Computed values

Calculations on the CdCu₂SSe₃Si (010) surface in Cm (d_slab = 4.0 Å) with HSE06 hybrid DFT yield a calculated E_g of 2.68 eV. Calculations on the H₆Mg₂Ru (111) surface in Fm-3m (d_slab = 11.4 Å) with HSE06 hybrid DFT yield a film thickness (nucleus to nucleus) of 9.691 Å and a shortest interatomic distance d_min of 1.668 Å. With GGA-PBEsol, we obtain for the Al₄As₄SeZn (11-20) surface in R3m (d_slab = 6.0 Å) an IP of 5.35 eV. With r2SCAN+rVV10, we obtain for Au_Pt in BaPtSr in F-43m (site fraction 1/8) (remark: doubtful) a substitutional energy of 0.51 eV. Calculations on the CoFe (010) surface in Cmme (d_slab = 5.9 Å) with GGA-PBEsol yield a mean distance to the closest neighbouring atom of 2.381 Å, a film thickness (nucleus to nucleus) of 4.008 Å and a shortest interatomic distance d_min of 2.359 Å. With DFT-LDA, we obtain for the O₃TiW (100) surface in C2/m (d_slab = 10.4 Å) a DOS within ~0.2 eV of E_F of 0.563 states/eV per atom. With DD-r2SCANH, we obtain for neutral V_Cd (site 3 of 3) in B₂Cd₃O₆ in P-1 (44-site supercell) a calculated largest spacing between adjacent energy levels near the Fermi level of 2.166 eV, a calculated energy of the lowest unoccupied state relative to the highest occupied state of 1.176 eV, a total magnetic moment per cell of 2 μB and a largest atomic spin magnetic moment of 0.547 μB. Calculations on the (100) surface of SrPdMnGe2 in I-4m2 (4.3 Å film) with GGA-PBEsol yield a WF of 3.41 eV. Calculations on Si_P (site 3 of 3) in Al₃Ga₄P₃Sb₄ in R3m (doped with 16.7% silicon) with r2SCAN meta-GGA yield a lattice constant a of 4.142 Å, a length of lattice vector c of 71.78 Å, a ⟨d⟩ from the doped site to its 4 NNs of 2.470 Å and an atomic volume change ΔΩ/Ω_0 of 0.666 %. Calculations on ordered Cd₀.₈Zn₀.₂S₀.₈Te₀.₂ in Imm2 with GGA-PBEsol yield a conduction-band effective mass of 0.09 mₑ. With HSE06 hybrid DFT, we obtain for the Te₄Ti (110) surface in P4/mcc (d_slab = 9.1 Å) an IP of 4.91 eV. Calculations on neutral V_Pd (next to 8 Cu and 4 Pd) in Cu₅Pd₃ in Cmmm (32-site supercell) with r2SCAN+D3(BJ) yield a DOS within ~0.4 eV of E_F of 0.418 states/eV per atom.